First-principles data

Task: estimate the DFT (r2SCAN) result for the (10-10) surface of Sr2Ag3In6 (P-62m) (14.6 Å film).
Answer: calculated E<sub>g</sub> 0.00 eV

Task: estimate the BLYP result for HfPdSb (No. 62).
Answer: calculated E<sub>g</sub> 0.00 eV

Q: What does hybrid DFT (HSE06) give for Zr<sub>3</sub>FeN (No. 63)?
A: The calculated E<sub>g</sub> is 0.00 eV.

Task: estimate the HSE12 result for a (101) film of PtIn2 (about 11 Å thick, with Cd for the outermost In).
Answer: calculated E<sub>g</sub> 0.00 eV

Q: What does optPBE-vdW give for Ni<sub>4</sub>Au<sub>2</sub>Sn<sub>7</sub> (No. 12)?
A: The calculated E<sub>g</sub> is 0.00 eV.

Q: What does DFT-PBEsol give for the (11-20) surface of Zr2GaC (R-3m) (4.9 Å film)?
A: The calculated E<sub>g</sub> is 0.00 eV.

Q: What does HISS give for the (001) facet of FrVTe<sub>2</sub> (No. 15) (8.5 Å thin film)?
A: The calculated E<sub>g</sub> is 1.61 eV.

Task: estimate the DFT (LDA) result for SrGeN<sub>2</sub> (No. 122).
Answer: calculated E<sub>g</sub> 2.72 eV

Q: What does DFT-PBEsol give for the (11-20) facet of KBiSSe (No. 160) (6.2 Å thin film)?
A: The calculated E<sub>g</sub> is 1.10 eV.

Task: estimate the hybrid DFT (HSE06) result for the (10-10) facet of ScNiSn (No. 189) (6.2 Å thin film).
Answer: calculated E<sub>g</sub> 0.00 eV

Task: estimate the B3PW91 result for Na2AlScSe4 (P2/m).
Answer: calculated E<sub>g</sub> 2.18 eV

Q: What does hybrid DFT (HSE06) give for the (110) facet of WMn<sub>2</sub>Ga (No. 123) (8.4 Å thin film)?
A: The calculated E<sub>g</sub> is 0.00 eV.

Q: What does hybrid DFT (HSE06) give for Sc<sub>2</sub>Zr<sub>2</sub>O<sub>7</sub> (No. 12)?
A: The calculated E<sub>g</sub> is 6.03 eV.

Q: What does hybrid DFT (HSE06) give for Sr<sub>6</sub>Pt<sub>2</sub>Pd (No. 162)?
A: The calculated E<sub>g</sub> is 0.00 eV.

Task: estimate the DFT-PBEsol result for In<sub>6</sub>Al<sub>2</sub>Sb<sub>5</sub>PAs<sub>2</sub> (No. 44).
Answer: calculated E<sub>g</sub> 0.00 eV

Task: estimate the r²SCAN+D3(BJ) result for the (11-20) facet of Ca<sub>2</sub>LaZn<sub>2</sub>Ga<sub>2</sub> (No. 166) (8.8 Å thin film).
Answer: calculated E<sub>g</sub> 0.00 eV

Task: estimate the DFT-PBEsol result for Ni7Cu3 (C2/m).
Answer: calculated E<sub>g</sub> 0.00 eV

Q: What does MVS give for Ca2HFCl2 (P-4m2)?
A: The calculated E<sub>g</sub> is 5.12 eV.

Task: estimate the HISS result for ZrTa5Ru6 (P2/m).
Answer: calculated E<sub>g</sub> 0.00 eV

Task: estimate the DFT (r2SCAN) result for Zr<sub>2</sub>TiVC<sub>4</sub> (No. 160).
Answer: calculated E<sub>g</sub> 0.00 eV

Task: estimate the DFT (r2SCAN) result for the (110) surface of Al2CO (I-42d) (7.8 Å film).
Answer: calculated E<sub>g</sub> 1.40 eV

Q: What does HISS+SOC give for the (001) surface of LiCdBO3 (P-1) (16.5 Å film)?
A: The calculated E<sub>g</sub> is 5.16 eV.

Task: estimate the optPBE-vdW result for a (100)-oriented film of LaPdSb<sub>2</sub> (roughly 9 Å in thickness, outermost Sb sites occupied by Sn).
Answer: calculated E<sub>g</sub> 0.00 eV

Q: What does hybrid DFT (HSE06) give for BaHfAs<sub>2</sub> (No. 12)?
A: The calculated E<sub>g</sub> is 0.00 eV.